Relaxed structures from a DFT study of the reaction Si3H8* → SiH3SiH2SiH2* + H* on Co/Si-terminated CoSi(100) precovered with 8.5 Cl per nm²

They can include metastable forms and reference structures, such as a clean host or a free molecule. Learned potentials proposed many of the starting structures, and made any amorphous part.

A slab (Cl10Co48Si48), relaxed in rev-vdW-DF2 with the first 48 atoms held:
106
Lattice="12.4992 0 0 -3.1248 9.3744 0 0 0 27.5" pbc="T T F"
Co 0 2.219 6
Co 6.25 2.219 6
Co 3.125 5.344 6
Co 9.374 5.344 6
Co 0 8.469 6
Co 6.25 8.469 6
Si 0.983 0 6.055
Si 7.232 0 6.055
Si 4.107 3.125 6.055
Si 10.357 3.125 6.055
Si 0.983 6.25 6.055
Si 7.232 6.25 6.055
Si 4.687 0.58 6.874
Si 10.937 0.58 6.874
Co 2.468 1.562 6.929
Co 8.718 1.562 6.929
Si 1.562 3.704 6.874
Si 7.812 3.704 6.874
Co -0.657 4.687 6.929
Co 5.593 4.687 6.929
Si -1.562 6.829 6.874
Si 4.687 6.829 6.874
Co 2.468 7.812 6.929
Co 8.718 7.812 6.929
Co 4.687 2.468 8.21
Co 10.937 2.468 8.21
Co 1.562 5.593 8.21
Co 7.812 5.593 8.21
Co -1.562 8.718 8.21
Co 4.687 8.718 8.21
Si 0.58 1.562 8.264
Si 6.829 1.562 8.264
Si 3.704 4.687 8.264
Si 9.954 4.687 8.264
Si 0.58 7.812 8.264
Si 6.829 7.812 8.264
Co 5.344 0 9.138
Co 11.594 0 9.138
Si 3.125 0.983 9.084
Si 9.374 0.983 9.084
Co 2.219 3.125 9.138
Co 8.469 3.125 9.138
Si 0 4.107 9.084
Si 6.25 4.107 9.084
Co -0.906 6.25 9.138
Co 5.344 6.25 9.138
Si 3.125 7.232 9.084
Si 9.374 7.232 9.084
Co 0.008 2.226 10.401
Co 6.251 2.204 10.413
Co 3.14 5.367 10.411
Co 9.413 5.364 10.406
Co 6.251 8.45 10.429
Co -0.006 8.463 10.443
Si 4.097 3.106 10.471
Si 10.363 3.131 10.463
Si 7.241 6.248 10.477
Si 0.985 6.261 10.488
Si 4.098 9.338 10.533
Si -2.138 9.355 10.525
Si 10.936 0.555 11.295
Co 2.466 1.542 11.307
Co 8.732 1.49 11.33
Si 1.566 3.686 11.304
Si 7.836 3.665 11.26
Co 5.614 4.623 11.296
Co -0.639 4.664 11.333
Si -1.53 6.797 11.348
Si 4.719 6.809 11.331
Si 4.633 0.546 11.368
Co 2.515 7.782 11.361
Co 8.744 7.79 11.365
Co 10.985 2.492 12.529
Co 7.872 5.552 12.524
Co 4.732 2.484 12.575
Co 1.571 5.594 12.563
Si 0.597 1.587 12.71
Si 6.83 1.566 12.724
Si 3.691 4.725 12.703
Co -1.632 8.633 12.712
Co 4.703 8.665 12.746
Si 10.008 4.679 12.818
Si 6.874 7.72 12.794
Si 0.62 7.799 12.78
Co 8.499 3.072 13.336
Co 2.273 3.119 13.408
Co 5.39 6.104 13.383
Co 2.235 9.283 13.445
Co 8.423 9.295 13.449
Si 9.527 1.012 13.53
Si 6.39 3.985 13.501
Co -0.809 6.127 13.479
Si 0.122 3.988 13.713
Si 3.183 7.073 13.697
Si 9.394 7.056 13.681
Si 3.711 1.505 14.314
Cl 2.078 0.125 14.771
Cl 8.282 0.048 15.041
Cl 5.778 4.869 15.406
Cl -0.331 6.617 15.512
Cl 11.42 0.275 15.57
Cl 8.86 6.471 15.626
Cl 5.097 0.52 15.684
Cl 2.892 3.038 15.665
Cl -0.456 3.435 15.656
Cl 2.981 6.74 15.764
